Simulation summary

Task: estimate the r²SCAN result for Ba3Au2Al9 (Immm).
Answer: interband ε2 averaged over 800–2500 nm 35

Q: What does r²SCAN give for LaCu2Al4Si (P4/nmm)?
A: The interband ε2 averaged over 800–2500 nm is 32.

Q: What does r²SCAN give for Ca2PtSi2 (C2/m)?
A: The interband ε2 averaged over 800–2500 nm is 18.

Q: What does r²SCAN give for PrNi2As2 (P4/nmm)?
A: The interband ε2 averaged over 800–2500 nm is 34.

Q: What does r²SCAN give for TiCd (P4/nmm)?
A: The interband ε2 averaged over 800–2500 nm is 37.

Task: estimate the r²SCAN result for Ni2Rh (Cmcm).
Answer: interband ε2 averaged over 800–2500 nm 59

Q: What does r²SCAN give for Pd3AgZn (C2/m)?
A: The interband ε2 averaged over 800–2500 nm is 26.

Task: estimate the r²SCAN result for Ti5Co2 (C2/c).
Answer: interband ε2 averaged over 800–2500 nm 44

Q: What does r²SCAN give for Sc2Pt4AlSi (Amm2)?
A: The interband ε2 averaged over 800–2500 nm is 16.

Q: What does r²SCAN give for LiAcAgGe2 (I-4m2)?
A: The interband ε2 averaged over 800–2500 nm is 19.

Q: What does r²SCAN give for CaPd12Bi3 (P4/mmm)?
A: The interband ε2 averaged over 800–2500 nm is 45.

Task: estimate the r²SCAN result for V5CoIr4 (P4/mmm).
Answer: interband ε2 averaged over 800–2500 nm 39

Q: What does r²SCAN give for ZrNb3C4 (Cmmm)?
A: The interband ε2 averaged over 800–2500 nm is 17.

Q: What does r²SCAN give for MgPd12In3 (P4/mmm)?
A: The interband ε2 averaged over 800–2500 nm is 32.

Q: What does r2SCAN+rVV10 give for Ga2Nb3S6 (R32)?
A: The interband ε2 averaged over 800–2500 nm is 2.5.

Task: estimate the r²SCAN result for Zr5Sn3Ge (P63/mcm).
Answer: interband ε2 averaged over 800–2500 nm 24

Task: estimate the r²SCAN result for Cu4AuZn (P6/mmm).
Answer: interband ε2 averaged over 800–2500 nm 19

Q: What does r²SCAN give for MoCrMn (Imma)?
A: The interband ε2 averaged over 800–2500 nm is 53.

Task: estimate the r²SCAN result for vanadium-gallium (P4/mmm).
Answer: interband ε2 averaged over 800–2500 nm 38

Task: estimate the r²SCAN result for BaCuSi2 (Pmmn).
Answer: interband ε2 averaged over 800–2500 nm 11

Q: What does r²SCAN give for Hf4BCS2 (P2/m)?
A: The interband ε2 averaged over 800–2500 nm is 22.

Task: estimate the r²SCAN result for Ti8CO4 (P-4m2).
Answer: interband ε2 averaged over 800–2500 nm 49

Task: estimate the r²SCAN result for TaNiGe (P4/nmm).
Answer: interband ε2 averaged over 800–2500 nm 32

Q: What does r²SCAN give for CoPtSi4 (R-3m)?
A: The interband ε2 averaged over 800–2500 nm is 27.

Task: estimate the r²SCAN result for NbRhGe (P-6m2).
Answer: interband ε2 averaged over 800–2500 nm 31

Task: estimate the r²SCAN result for VMnRu4Si2 (R-3m).
Answer: interband ε2 averaged over 800–2500 nm 14

Q: What does r²SCAN give for YZrAs2 (P4/mmm)?
A: The interband ε2 averaged over 800–2500 nm is 7.2.

Q: What does r²SCAN give for VMo2B4 (Immm)?
A: The interband ε2 averaged over 800–2500 nm is 56.

Q: What does r²SCAN give for Pt9ZnSb2 (P4/mmm)?
A: The interband ε2 averaged over 800–2500 nm is 24.

Q: What does r²SCAN give for Ti3Ru4Ge (Pmmm)?
A: The interband ε2 averaged over 800–2500 nm is 16.

Q: What does r²SCAN give for IrAu8 (I4/mmm)?
A: The interband ε2 averaged over 800–2500 nm is 37.

Q: What does r²SCAN give for Sc3WC3 (Cmcm)?
A: The interband ε2 averaged over 800–2500 nm is 14.